{"compound": "rock-salt lanthanum monosulphide", "space_group": "Fm3̄m, #225", "method": "PBE+D3(BJ)", "density of electronic states g(E) within roughly 0.2 eV on either side of the Fermi level [states/eV per atom]": 0.558, "⟨vF⟩ [10⁵ m/s]": 7.084, "Hill shear modulus [GPa]": 42.82, "E_Hill [GPa]": 110.5, "elastic stiffness coefficient c11 [GPa]": 220.5, "elastic stiffness coefficient c12 [GPa]": 21.45}
{"compound": "rhombohedral Ga₅AlP₂As₄", "space_group": "R3, #146", "method": "PET-OMAD-S+D3(BJ) (machine-learned potential)", "cell volume per atom [Å³ per atom]": 21}
{"compound": "cubic MgAl", "space_group": "Fd3̄m, #227", "method": "DFT (LDA)", "remark": "doubtful: it includes the strain energy of another functional's geometry", "formation energy [eV atom⁻¹]": 0.0}
{"compound": "rhombohedral Mg₂TiGeO₆", "space_group": "R3, #146", "system": "biaxially strained by +1.5% in the (0001) plane", "method": "MACE-MPA-0 (machine-learned potential)", "cell volume per atom [Å³ per atom]": 11}
{"compound": "trigonal Ge₂SbInTe₅", "space_group": "P3m1, #156", "system": "biaxially strained by +2.4% in the (0001) plane, cell otherwise fixed", "method": "DFT (PBEsol)", "density of electronic states g(E) within roughly 0.4 eV on either side of the Fermi level [states/eV per atom]": 0.265}
{"compound": "rhombohedral Cs₄BaBr₆", "space_group": "R3̄c, #167", "system": "+1.2% uniaxial strain parallel to [112̄0]", "method": "DFT (r2SCAN)", "calculated lowest direct bandgap [eV]": 4.884}
{"compound": "orthorhombic MgHf₂O₅", "space_group": "Cmcm, #63", "system": "P = 7.5 GPa", "method": "HSE06@PBE", "calculated lowest direct bandgap [eV]": 6.687}
{"compound": "PbSe", "system": "sheet", "method": "DFT (PBEsol)", "electron affinity (EA) [eV]": 3.3}
{"compound": "LiMgPt4", "space_group": "P-6", "system": "+1.2% biaxial strain in the (0001) plane", "method": "DFT (PBEsol)", "cell volume per atom [Å³ per atom]": 15}
{"compound": "orthorhombic molybdenum(IV) oxide", "space_group": "Pbcn, #60", "system": "P = 5 GPa", "method": "DFT (LDA)", "remark": "doubtful: it includes the strain energy of another functional's geometry", "H − H_rutile [meV atom⁻¹]": -264.8}
{"compound": "orthorhombic aluminum orthoniobate", "space_group": "Cmmm, #65", "system": "biaxially strained by +2% in the (001) plane, cell otherwise fixed", "method": "GW (G0W0 from PBEsol)", "calculated lowest direct bandgap [eV]": 2.940}
{"compound": "orthorhombic ZrHf₂NbN₄", "space_group": "Cmmm, #65", "system": "+2.4% axial strain along [010] at fixed cross-section", "method": "DFT (PBEsol)", "density of electronic states g(E) within roughly 0.2 eV on either side of the Fermi level [states/eV per atom]": 0.370, "strain energy [meV atom⁻¹]": 11.35, "uniaxial stress (tension positive) [GPa]": 13.41}
{"compound": "orthorhombic MgSn₂Cd₂S₅", "space_group": "Imm2, #44", "system": "biaxially strained by +1.6% in the (010) plane", "method": "DFT (PBEsol)", "maximum first-shell S–neighbour separation r_max [Å]": 2.937, "ε⊥ (normal to the (010) plane) [%]": -0.888}
{"compound": "trigonal ordered Cd₀.₅Zn₀.₅S", "space_group": "P3m1, #156", "method": "DFT (PBE)", "cell volume per atom [Å³ per atom]": 23}
{"compound": "trigonal In₆PAs₃Sb₂", "space_group": "P3m1, #156", "system": "biaxially strained by -2.4% in the (0001) plane", "method": "DFT (PBE)", "a-axis length [Å]": 4.334, "length of lattice vector c [Å]": 22.10, "mass per unit volume [g cm⁻³]": 5.488, "mean NN distance [Å]": 2.667, "shortest bond length from As to its first coordination sphere [Å]": 2.661, "maximum first-shell As–neighbour separation r_max [Å]": 2.674}
{"compound": "monoclinic Pb₃Si₅C₄Ge₄", "space_group": "Pm, #6", "method": "DFT (PBEsol)", "calculated band-gap energy [eV]": 0.0}